corundum (Al₂O₃), calcium–hydrogen complex (Ca(Al)–Hᵢ), charge +1, spin 1/2, about C1 symmetry, nucleus: Al with 6 O at 1.79 to 2.03 Å, 2.01 Å from the atom with the most spin; DD-PBE0 on HSE06 geometries (remark: the isotropic part lacks core polarization); isotropic ²⁷Al hyperfine coupling a -14.2 MHz; axial ²⁷Al hyperfine coupling b (A∥ = a + 2b) 0.58 MHz
gas-phase protonolysis of the hfac ligand of Ir(hfac)(CO)₂ by HCl, forming IrCl(CO)₂ and Hhfac, Hhfac: hexafluoroacetylacetone (enol), hfac: hexafluoroacetylacetonate; r²SCAN-D4//ωB97X-D3(BJ) (remark: the same calculation in ωB97M-V missed its lab check on activation energies; the saddle lies below the separated products); activation enthalpy at 298 K (from separated reactants, singlet path) 73.2 kJ/mol
an extra Zn atom in amorphous Ti35Al15N50, relaxed from the largest voids, mean over sites; RPBE on r²SCAN geometries (remark: not checked against measurements; a learned potential made the glass); solution energy (against bulk Zn) 1.46 eV
A-La₂O₃, fluorine–vacancy complex (F(O)–V(O)), charge -3, spin 1, on the O site with 6 La at a mean 2.73 Å and the O site with 4 La at a mean 2.39 Å, about C1 symmetry, nucleus: La with 6 O at 2.41 to 2.94 Å, 3.71 Å from the atom with the most spin; DD-PBE0 on HSE06 geometries (remark: hardly checked against measurements for such a metal; the ground state is unsure; the orbital term is left out, and may be large; the isotropic part lacks core polarization); isotropic ¹³⁹La hyperfine coupling a -12.8 MHz; axial ¹³⁹La hyperfine coupling b (A∥ = a + 2b) -3.36 MHz
initially bare Pd(111), after adsorbing 22.9 F per nm², reaction F(g) → F(surface), 0.79 nm² cell; RPBE//r²SCAN+rVV10 (remark: r2SCAN+rVV10 missed its lab check; a rebuilt layer, which a real surface needn't reach; r2SCAN+rVV10's magnetism here may be an artefact); mean reaction energy (from zero up to this coverage) -2.54 eV
AlClI₂ on Al-terminated Ni₂Al₃(10-11); detailed balance with unit sticking on optB88-vdW//rev-vdW-DF2 (remark: the same calculation in rev-vdW-DF2 missed its lab check on binding energies); log10 of the desorption rate constant in s⁻¹ (200 °C) -13.3; log10 of the desorption rate constant in s⁻¹ (300 °C) -8.0; log10 of the desorption rate constant in s⁻¹ (400 °C) -4.4
CH₃NC(a) → CH₂NC(a) + H(a) on RuAl(110)-Al/Ru; harmonic transition-state theory on r²SCAN+rVV10//rev-vdW-DF2 (remark: the same calculation in rev-vdW-DF2 missed its lab check on barriers; the slab's lower magnetic state isn't used); log10 of the forward rate constant in s⁻¹ (200 °C) 3.6; log10 of the forward rate constant in s⁻¹ (300 °C) 5.0; log10 of the forward rate constant in s⁻¹ (400 °C) 6.1; log10 of the backward rate constant in s⁻¹ (300 °C, per site at unit coverages) 5.9
amorphous In-Ga-O with In:Ga = 1:1, O atom (bonded to 3 In and 1 Ga; 3.21 Å from the defect) at an O vacancy holding one H (charge -1; as H on metal; the missing O was bonded to 4 In; nearest metals In at 2.0 Å, In at 2.1 Å, In at 2.3 Å, In at 2.4 Å and In at 3.8 Å); HSE06 on r²SCAN geometries (remark: such values missed their lab check; a learned potential made the glass; it may ionize in a larger cell; metals trap two of the electrons, and in HSE06 such forms are almost never as stable as charge +1); quadrupole coupling C_Q of ¹⁷O 3.25 MHz
fluorinated monoclinic HfO2(-111), with 18.3 F per nm², Cl atom (bonded to Ta, and to Hf of the surface) of intact adsorbed TaCl5, coverage 0.76 per nm²; r²SCAN ΔSCF on r²SCAN+rVV10 geometries (remark: its lab check passed, but had no case like this; the surface is metastable, as it has a lower form; partly dissociated, with a bond stretched by over 18%; a bond of the surface opens); core-level Cl 2p3/2 binding energy (from the vacuum level of the adsorbate-free surface, calibrated to one measured line) 206.15 eV
cleavage of SiH₂I₂* into SiH₂I* + I* on a tetragonal MoSi₂(112) slab terminated by Si and pre-covered by 4.0 N(CH₃)₂ per nm², 1.24 nm² surface supercell; rev-vdW-DF2 (remark: the barrier may be too high, as the path starts above the reactants' lowest state; the surface itself rearranges; the layer rearranges into a higher form than its reference, and a lower one may exist; DFT didn't follow the whole path); Si-I distance in the transition state (breaking bond) 2.60 Å; magnitude of the transition state's imaginary frequency (rigid slab) 180 cm-1; net Bader charge on the adsorbate in the transition state -0.53 e; zero-point correction to the forward barrier -0.09 eV
amorphous In-Ga-Zn oxide (In:Ga:Zn = 5:1:3), O atom (bonded to 3 In and 1 Zn; 3.32 Å from the defect) at an O vacancy with one H 2.5 Å away (charge -1; as H on metal; the missing O was bonded to 2 In, 1 Ga and 1 Zn; the metals nearest to the vacant site are In at 1.8 Å, In at 1.9 Å, In at 2.7 Å, In at 3.3 Å and Ga at 3.6 Å); r²SCAN (remark: not checked against measurements; a learned potential made the glass; it may ionize in a larger cell; metals trap two of the electrons, and in HSE06 such forms are almost never as stable as charge +1; without the cell's charged background, about 0.2 eV higher per unit of positive charge; with the core hole its sign may differ); initial-state O 1s binding-energy shift (relative to its element's mean in the defect-free film) -0.02 eV; initial-state O 1s binding-energy shift (relative to the same atom without the defect) -0.11 eV
amorphous Ga-Zn-O with Ga:Zn = 5:1, O atom (bonded to 3 Ga at 1.81 to 1.99 Å), defect-free, melt-quenched sample 8; r²SCAN with semicore states (remark: such values missed their lab check; a learned potential made the glass); quadrupole coupling C_Q of ¹⁷O 4.42 MHz
tetragonal Al₃Ti (space group I4/mmm), randomly located nitrogen interstitial defects (N_i), DO22 structure, 6.2 defects/100 lattice sites; r²SCAN on PBEsol geometries; rough share of the projected density of states at the Fermi level (on Ti) 86 %; rough share of the projected density of states at the Fermi level (on Al) 11 %; rough share of the projected density of states at the Fermi level (on N) 2 %
tetragonal WSi₂ (space group I4/mmm), interstitial iridium diffusion; PBEsol on r²SCAN geometries (remark: not checked against measurements; may not be converged with the cell's size); solution energy at the highest saddle (against bulk Ir) 8.05 eV
Ir(hfac)(CO)₂* → Ir(hfac)(CO)* + CO* on Ir(111) + 7.4 Si/nm², 1.61 nm² cell, hfac: hexafluoroacetylacetonate; harmonic transition-state theory on RPBE//rev-vdW-DF2 (remark: the surface itself rearranges; the barrier may be too high, as the path starts above the reactants' lowest state; may be too fast, as any rise to the separated fragments isn't counted); log10 of the forward rate constant in s⁻¹ (200 °C) -1.4; log10 of the forward rate constant in s⁻¹ (300 °C) 1.4; log10 of the forward rate constant in s⁻¹ (400 °C) 3.3
Ta(NMe2)5 adsorbed on bare GaAs(110), molecular adsorbate, areal density 0.74 nm⁻²; ωB97M-V//r²SCAN+rVV10 (remark: the same calculation in r2SCAN+rVV10 missed its lab check); adsorption energy (negative if bound) -1.61 eV